Simulation summary

formula & symmetry & system & theory & remark & result \\
\hline
HfTaN & P4/nmm & Zr substituting for Ta, 1 in 8 & PBEsol & - & substitution energy 0.33 eV \\
ZnAg$_{2}$Sc & No. 63 & (001) surface plane, slab thickness = 9.2 Å & PBEsol & - & surface energy per unit area 1.27 J/m² \\
Au$_{3}$Pd$_{4}$ & - & (001) film, slab thickness ca. 10 Å, Miller indices {110} in the underlying cubic lattice, Ag substitution at the outermost Pd positions & HSE06 & - & density of states within about 0.2 eV of the Fermi energy 0.284 states/eV per atom \\
Y$_{2}$MgF$_{8}$ & No. 12 & - & vdW-DF-cx & doubtful: it includes the strain energy of another functional's geometry & ΔE$_{f}$ -4.13 eV/atom \\
Ta$_{2}$S$_{3}$ & No. 182 & Nb$_{Ta}$ defect (site 1 of 3), site fraction 1/24 & r²SCAN & - & lattice parameter a 5.740 Å; lattice parameter c 12.57 Å; mean dopant–neighbour distance over the 6 closest atoms 2.500 Å; relative change in mean atomic volume 0.098 % \\
In$_{2}$ScNaCl$_{6}$ & No. 146 & Cd$_{In}$ defect (site 2 of 2), site fraction 1/8 & HLE17 & - & cell spin magnetic moment 1.006 μB; largest atomic spin magnetic moment 0.400 μB \\
ordered Cd$_{0.25}$Zn$_{0.75}$S$_{0.25}$Te$_{0.75}$ & No. 6 & neutral Vac$_{Te}$ defect (site 2 of 3), pure-element reservoirs, 32-atom supercell & r2SCAN-L & doubtful: it includes the strain energy of another functional's geometry & formation enthalpy 3.19 eV \\
ZnPd$_{8}$Mg$_{2}$ & No. 123 & Pt$_{Pd}$ defect (site 1 of 3), site fraction 1/32 & optPBE-vdW & - & density of states within about 0.4 eV of the Fermi energy 0.727 states/eV per atom \\
GaMo$_{2}$C & No. 160 & - & SevenNet-l3i5 (machine-learned potential) & without LO-TO splitting & highest-frequency Γ mode without LO–TO splitting 510 cm^-1 \\
delafossite copper(I) gallium oxide & No. 166 & vanadium substituting for gallium, 25% V doping & r²SCAN & - & cell spin magnetic moment 2 μB; largest atomic spin magnetic moment 1.853 μB; median of the energy distribution of optical transitions 4.950 eV \\
ZnFrI$_{3}$ & No. 36 & (010) surface plane, slab thickness = 7.4 Å & r²SCAN & - & valence band maximum below the vacuum level 6.14 eV \\
barium ferroniobate & No. 123 & neutral Vac$_{Fe}$ defect, calculated in a cell of 40 atoms & optB88-vdW & not the ground state & density of states within about 0.4 eV of the Fermi energy 0.123 states/eV per atom; spin polarization ratio near the Fermi energy -24.71 %; cell spin magnetic moment 10.1 μB; largest atomic spin magnetic moment 2.847 μB \\
BeHgMgS$_{3}$ & No. 156 & (11-20) surface plane, slab thickness = 3.9 Å & MACE-MPA-0 (machine-learned potential) & - & surface energy per unit area 0.18 J/m² \\
Al$_{3}$Cu$_{7}$ & No. 12 & (100) surface plane, slab thickness = 19.2 Å & HISS & doubtful: it includes the strain energy of another functional's geometry & surface energy per unit area 1.74 J/m² \\
ordered Mg$_{0.25}$Cd$_{0.75}$Te & No. 121 & neutral O$_{i}$ defect, calculated in a cell of 40 atoms & HSEsol & - & computed widest band gap in the vicinity of the Fermi level 1.851 eV; computed energy of the lowest unoccupied state relative to the highest occupied state 1.851 eV \\
ordered YSc$_{0.5}$In$_{0.5}$N$_{2}$ & No. 12 & neutral Vac$_{Y}$ defect (site 1 of 2), calculated in a cell of 32 atoms & r2SCAN+D3(BJ) & - & cell spin magnetic moment 2.982 μB; largest atomic spin magnetic moment 0.394 μB \\
Mn$_{8}$Si & No. 139 & neutral Si$_{Mn}$ defect (next to 11 Mn and 1 Si), calculated in a cell of 27 atoms & r²SCAN & doubtful: two programs disagree under PBEsol & density of states within about 0.4 eV of the Fermi energy 0.709 states/eV per atom; cell spin magnetic moment 4.952 μB \\
AlAg$_{4}$Mg$_{3}$ & No. 139 & - & r2SCAN+SOC & - & density of states within about 0.4 eV of the Fermi energy 0.222 states/eV per atom \\
NbW$_{2}$TiO$_{8}$ & - & (010) film, slab thickness of about 10 Å, surface indexed in the ordered cell & HSE06 & - & density of states within about 0.2 eV of the Fermi energy 0.294 states/eV per atom \\
VTi$_{2}$Hf$_{2}$Se$_{10}$ & No. 12 & sheet, 1L nanosheet & rVV10 & - & work function 5.62 eV \\
Re$_{3}$P$_{4}$ & No. 2 & Fe$_{Re}$ defect (11-fold site), site fraction 1/15 & r²SCAN & - & density of states within about 0.4 eV of the Fermi energy 0.399 states/eV per atom \\
aluminum orthoarsenate & No. 65 & (100) surface plane, slab thickness = 6.0 Å & HSE12 & doubtful: it includes the strain energy of another functional's geometry & surface energy per unit area 2.33 J/m² \\
ordered Ag$_{2}$Te$_{0.5}$Se$_{2.5}$ & No. 87 & (110) surface plane, slab thickness = 6.2 Å & optB88-vdW & doubtful: it includes the strain energy of another functional's geometry & surface energy per unit area 0.62 J/m² \\
ordered YGa$_{1.5}$Al$_{1.5}$ & No. 47 & neutral Al$_{Y}$ defect, pure-element reservoirs, 32-atom supercell & PET-OMAD-S (machine-learned potential) & - & formation enthalpy 2.78 eV \\